Simulation summary

Task: estimate the HSE result for a (10-10) slab of SrCaGe in No. 189 (6.9 Å film) (remark: doubtful: it includes the strain energy of another functional's geometry).
Answer: specific surface energy 0.71 J/m²

Q: What does WC give for a (101) slab of MoSi<sub>2</sub> (about 12 Å thick, with As for the outermost Si)?
A: The DOS within ~0.2 eV of E<sub>F</sub> is 0.222 states/eV per atom.

Q: What does vdW-DF-cx give for a (100) slab of Rh<sub>2</sub>In<sub>2</sub>Sn in No. 127 (7.1 Å film) (remark: doubtful: it includes the strain energy of another functional's geometry)?
A: The specific surface energy is 1.46 J/m².

Q: What does r²SCAN give for a (110) slab of NbW in No. 38 (8.3 Å film)?
A: The E<sub>vac</sub> − E<sub>F</sub> is 3.88 eV.